First-principles data

compound	space group	system	method	specific surface energy [J/m^2]
tetragonal Ir4Be3Si	I4/mmm, tetragonal	(1 1 4) facet	DFT (r2SCAN)	2.70
tetragonal Sr2BeSi2O7	P-42_1m, tetragonal	(1 1 0) facet	DFT (r2SCAN)	1.19
cubic ErPt2	Fd-3m, cubic	(1 1 1) facet	DFT (r2SCAN)	1.67
Hf6PtAlSb	P-6	(10-10) surface	DFT (r2SCAN)	1.89
tetragonal ErPt6Ga	P4/mmm, tetragonal	(1 1 3) facet	DFT (r2SCAN)	1.79
hexagonal Ta3Re3Co2B	P-62m, hexagonal	(30-31) facet	DFT (r2SCAN)	3.23
orthorhombic CoNi3	Pmma, orthorhombic	(1 0 0) facet	DFT (r2SCAN)	2.17
tetragonal RbScSiO4	I-4, tetragonal	(1 0 0) facet	DFT (r2SCAN)	1.23